Computed values

Compound  Space group  Theory  Result
LaBa2Li2N3  P3m1  rev-vdW-DF2  volume 20.0 Å³/atom
MoAlLi2O4  Pc  r²SCAN+U  density 4.61 g/cm³
Ru4Na3P4  I4/mmm  r²SCAN  shear modulus 56 GPa; Young's modulus 141 GPa
Ra2YPaO6  C2/m  r²SCAN  net magnetic moment 0.00 μB/atom